[r2SCAN] ScGe3 (Cmcm), neutral Ge vacancy (site 3 of 3), 32-atom cell: mean outward displacement of first-shell atoms from the defect site = 0.049 Å, maximum atomic displacement in the host lattice = 0.205 Å
[PBEsol] trigonal PtSn₃Te₈ (P3̄m1): enthalpy of formation = -0.21 eV atom⁻¹
[r2SCAN] rhombohedral AlTi₃C (R3̄m), Al-site W, site fraction 1/7: a = 5.898 Å, c-axis length = 7.228 Å, average nearest-neighbor distance at the 12-coordinate dopant site = 2.905 Å, volume change per atom = 0.333 %
[SevenNet-0 (machine-learned potential)] Ca2MgHf9N3 (P-3m1): bulk modulus B0 = 155 GPa
[PBEsol] monoclinic MnBSi (P2₁/m), (010) slab, 5.7 Å thick film: γ_surf = 2.74 J/m²
[LDA] Ag2SnSSe2 (Cmc21) (remark: doubtful: it includes the strain energy of another functional's geometry): enthalpy of formation = -0.15 eV atom⁻¹
[HSE06] cubic AlCoIrMg (F4̄3m), (110) slab, 16.8 Å thick film (remark: doubtful: it includes the strain energy of another functional's geometry): γ_surf = 0.68 J/m²
[PBEsol] monoclinic Zn₂SrCs₂S₄ (C2/m), (110) slab, 11.8 Å thick film: electron affinity (EA) = 2.48 eV
[r2SCAN] rhombohedral CoLa₂Ba (R3̄m): a = 4.132 Å, c-axis length = 30.48 Å, density ρ = 5.239 g cm⁻³, average nearest-neighbor distance = 3.119 Å, minimum nearest-neighbour distance = 2.781 Å
[GAM] BaSr3Zr4O12 (Pm), neutral Sr vacancy (site 1 of 3), 40-atom cell: calculated largest spacing between adjacent energy levels near the Fermi level = 3.552 eV, calculated gap between the highest occupied and lowest unoccupied levels = 0.000 eV
[PBEsol] Sc2Au2Zn3 (C2/m), (100) surface, 4.4 Å film: work function φ = 3.73 eV
[PBEsol+SOC] double perovskite CuIrSr₂O₆ (remark: not the ground state): net spin moment = 0.00 μB per atom
[r2SCAN+rVV10] orthorhombic Ag₁₂CuZn₂ (Immm) (remark: doubtful: it includes the strain energy of another functional's geometry): enthalpy of formation = 0.02 eV atom⁻¹
[HSE06] rhombohedral CrTiMn₂Te₆ (R3): N(E) within ~0.4 eV of EF = 0.387 states/eV per atom, near-EF spin polarization = 14.89 %, largest atomic spin magnetic moment = 4.522 μB
[optB88-vdW] Sr2AuGe3 (Fmmm), neutral Au vacancy, 24-atom cell, from the pure elements (remark: doubtful: it includes the strain energy of another functional's geometry): formation energy E_f = 1.06 eV
[optB88-vdW] trigonal NbTa₂C₃ (P3̄m1), (101̄0) slab, 5.4 Å thick film: N(E) within ~0.2 eV of EF = 0.407 states/eV per atom